- CdBeGeS4 in I-4: DFT-r2SCAN average volume per atom 21.0 Å³ per atom